| Crystal | Symmetry | Method | Remark | PbO2–SiO2 mixing energy (P42/mnm endmembers as reference) [meV per atom] |
|---|---|---|---|---|
| PbSi3O8 | Immm | PET-OMAD-S (machine-learned potential) | doubtful: the cell and its end members may not have kept one structure | 199.6 |